formula & space group & case & functional & remark & result & measured \\
\hline
β-hafnium oxide phosphate & - & - & r2SCAN & - & elastic shear modulus 72 GPa; E-modulus 189 GPa & - \\
CdInSbTe & Pmn2$_{1}$ & temperature: 300 & r²SCAN+rVV10 & - & lattice contribution to the c-axis thermal conductivity at 300 K from Boltzmann transport theory at the r2SCAN level 4.71 W/mK & - \\
K$_{2}$NaInAs$_{2}$ & Ibam & - & Boltzmann equation in r²SCAN & - & relative coherence contribution to the lattice thermal conductivity at 300 K (BTE, r2SCAN) 8.34 %; lattice thermal conductivity anisotropy ratio κ$_{max}$/κ$_{min}$ at 300 K (BTE, r2SCAN) 1.70; minimum over directions of the lattice thermal conductivity κ$_{l}$ at 300 K from r2SCAN Boltzmann transport 1.07 W/mK; mean fractional phonon linewidth at T = 300 K from r²SCAN Boltzmann transport calculations 2.41 %; Tr(κ$_{L}$)/3 (r2SCAN, T = 300 K) 1.5 W/mK & - \\
TiW3P4 & Pm & (011) surface & PBEsol & - & surface energy σ 1.89 J m-2 & - \\
Y$_{3}$SbO$_{7}$ & Cmcm & - & Boltzmann equation in r²SCAN & - & relative coherence contribution to the lattice thermal conductivity at 300 K (BTE, r2SCAN) 26.78 %; lattice thermal conductivity anisotropy κ$_{max}$/κ$_{min}$ at 300 K (r2SCAN) 1.7; smallest principal value of the lattice thermal conductivity tensor at 300 K calculated with the r²SCAN functional 1.83 W/mK; r2SCAN average phonon linewidth-to-frequency ratio at 300 K 7.6 %; κ$_{l}$,avg (300 K, phonon BTE, r2SCAN) 2.30 W/mK & - \\
Zn$_{2}$VN$_{3}$ & Cmc2$_{1}$ & wavelength: 405, thickness: 400, diameter: 20, bias: 0.8, gap: HSE06, bands: semilocal, electron mobility: 15 & AMSET (on r²SCAN's bands) & with an input set by hand & hole mobility in the photodiode 60.0 cm2/V·s & - \\
α-quartz SiO2 & P3221 & (01-11) surface & r2SCAN & - & IP 8.31 eV & SiO2 (amorphous): ionisation energy = 9.4 eV \\
Sc5Al3 & C2/m & (11-1) surface & r2SCAN & - & surface energy σ 1.45 J m-2 & - \\